DFT results

a free-standing (101) film of 8 cation layers cut from polar orthorhombic (Pca21) Hf0.5Zr0.5O2, polar axis c, Hf and Zr in alternate planes, with 1 × (F⁻ added on the positive face and O replaced by F on the negative face) per 37 Å² cell
functional: r2SCAN+rVV10
remark: not checked against measurements
mean cation Bader charge in cation layer 7 (counted from the polarization's positive face): 2.67 e
mean cation Bader charge in cation layer 8 (counted from the polarization's positive face): 2.63 e

unsupported (100) nanosheet comprising 8 cationic layers of t-HfO₂ (P42/nmc), indexed in a 3.6 × 3.6 × 5.2 Å basis, double-sided H₂O adsorption, 1 per side per 37 Å² cell
functional: r2SCAN+rVV10
remark: not checked against measurements; it may have no barrier to the lower form; sensitive to the arrangement of H; only metastable
mean cation Bader charge in cation layer 7 (counted from the face with the higher vacuum level): 2.67 e
mean cation Bader charge in cation layer 8 (counted from the face with the higher vacuum level): 2.62 e

a free-standing (112) film of 8 cation layers cut from tetragonal (P42/nmc) ZrO2, indexed on a 3.6 × 3.6 × 5.2 Å cell, with 1 × (3 O replaced by 2 N) on each face per 37 Å² cell
functional: r2SCAN+rVV10
remark: not checked against measurements; it may have no barrier to the lower form; only metastable
mean cation Bader charge in cation layer 7 (counted from the face with the higher vacuum level): 2.58 e
mean cation Bader charge in cation layer 8 (counted from the face with the higher vacuum level): 2.46 e